Calculated properties

Formula  Space group  Case  Theory  Remark  Mean electron effective mass [electron masses]
Cd2SnS3  P21/m  -  DFT (r2SCAN)  doubtful: the gap is so narrow that the bands may be inverted  0.24
MgCdZn6O8  Cm  -  DFT (PBE)  -  0.16
Sc4AlInN6  Cmmm  -  PBE+rVV10L  doubtful  0.26
rhombohedral BN  -  sheet, 2-layer  DFT (LDA)  -  0.50
In3AlS6  R3  -  DFT (PBEsol)  -  0.10
Ge2SSe  Pmc21  sheet, 3-layer  DFT (LDA)  doubtful  0.38
Y2ScInGa2N6  Cm  -  DFT (r2SCAN)  -  0.21
WMoO6  Pm  -  DFT (r2SCAN)  doubtful  0.86
BiSb5Te9  Cm  sheet, 2-layer  rev-vdW-DF2  -  0.08
Li4SrN2  I41/amd  -  DFT (PBEsol)  -  0.27
TiGeSi2O8  C2  -  DFT (PBEsol)  doubtful  4.41
Li4S3O  P3m1  -  DFT (PBEsol)  -  0.53